DFT results

Formula & Space group & Theory & Result \\
\hline
GaN: GaN with 2 Ga and 1 Mg added, in charge state +2, structure 6f75db & - & PBEsol & E − E$_{initial}$ 0.00 eV \\
monoclinic Ag$_{3}$Br$_{11}$Ca$_{3}$K$_{2}$ & Cm & r²SCAN+rVV10 & theoretical density 4.08 g/cc; decomposition energy ΔE$_{d}$ (compound minus competing phases) 25 meV per atom; cohesive energy (E$_{coh}$) 3.44 eV per atom \\
dolomite-type B$_{2}$BaO$_{6}$Sn & - & HSE06 hybrid DFT & calculated minimum direct band gap 6.00 eV \\
cubic LaPt$_{3}$(221) slab & Pm$\bar{3}$m & DFT (PBE) & specific surface energy 0.94 J m⁻² \\